First-principles data

We ran r²SCAN+rVV10 on the (0001) surface of HgGeTe [P3m1] and found that its surface formation energy is 0.36 J m-2.

When a (010)-oriented Si₂Se surface [Cmcm] is calculated with r²SCAN+rVV10, the surface formation energy is 0.15 J m-2.

We ran r²SCAN+rVV10 on the (023) surface of Sc4TeS2 [Cmcm] and found that its surface formation energy is 1.05 J m-2.

We ran DFT (r2SCAN) on a (111)-oriented SnInPt₆ surface [Fm-3m] and found that its surface formation energy is 1.48 J m-2.

We ran r²SCAN+rVV10 on a (10-11)-oriented C₆N₁₆ surface [P6₃/m] and found that its surface formation energy is 0.14 J m-2.

We ran DFT (r2SCAN) on the (11-23) surface of Ca2Ni16Ga [R3m] and found that its surface formation energy is 1.85 J m-2.

We ran DFT (r2SCAN) on a (31-1)-oriented Fe₁₃Ge₂ surface [C2/m] and found that its surface formation energy is 2.39 J m-2.

We ran DFT (r2SCAN) on the (10-11) surface of Lu2MgNi9 [R3m] and found that its surface formation energy is 2.06 J m-2.

When the (11-20) surface of Ti5Sb3 [P63/mcm] is calculated with DFT (r2SCAN) (remark: perhaps lowered by a distortion), the surface formation energy is 1.15 J m-2.

We ran DFT (r2SCAN) on a (210)-oriented NiMo₉Si₆ surface [I-42m] (spin-paired calculation) and found that its surface formation energy is 2.52 J m-2.

We ran DFT (r2SCAN) on a (010)-oriented CrB-type NbB surface and found that its surface formation energy is 3.46 J m-2.

We ran r²SCAN+U+rVV10 on a (100)-oriented orthorhombic FeNdO₃ surface and found that its surface formation energy is 1.55 J m-2.

We ran DFT (r2SCAN) on a (110)-oriented MoB-type WB surface and found that its surface formation energy is 2.49 J m-2.

When a (0001)-oriented Sn₂Zr₅C₃ surface [R-3m] is calculated with DFT (r2SCAN), the surface formation energy is 1.95 J m-2.

When the (102) surface of La2Ni4ZnSi3 [P-4m2] (no spin) is calculated with DFT (r2SCAN), the surface formation energy is 1.42 J m-2.

We ran DFT (PBEsol) on a (101)-oriented V₂Ti₂C₃ surface [C2/m] and found that its surface formation energy is 2.45 J m-2.

We ran DFT (r2SCAN) on a (001)-oriented Ta₃Dy₂Ge₄ surface [P2₁/c] and found that its surface formation energy is 1.95 J m-2.

When a (0001)-oriented Zr₂AsTe₂ surface [R-3m] is calculated with DFT-LDA, the surface formation energy is 0.16 J m-2.

We ran r²SCAN+rVV10 on a (100)-oriented defect chalcopyrite Ga₂HgS₄ surface and found that its surface formation energy is 0.62 J m-2.

When the (20-21) surface of Y3AlN2 [P63/mmc] is calculated with r²SCAN+rVV10, the surface formation energy is 1.37 J m-2.

When the (110) surface of K2PbO3 [Cmc21] is calculated with r²SCAN+rVV10, the surface formation energy is 0.53 J m-2.

We ran DFT (r2SCAN) on a (001)-oriented InAg₅Mg₄ surface [P4/mmm] and found that its surface formation energy is 0.93 J m-2.

When the (010) surface of VMnGa5 [Cmmm] is calculated with DFT (r2SCAN), the surface formation energy is 1.27 J m-2.

We ran r²SCAN+rVV10 on the (11-1) surface of Ag2HgGeTeSe3 [Cm] (remark: perhaps lowered by a distortion) and found that its surface formation energy is 0.38 J m-2.